Calculated properties

When Li11CuMo6O24 (P1) is calculated with HSE06 hybrid DFT, the average volume per atom is 14 Å^3/atom.
When Ta4Ir2N (Fd-3m) is calculated with r2SCAN meta-GGA, the formation energy is -0.8 eV atom⁻¹.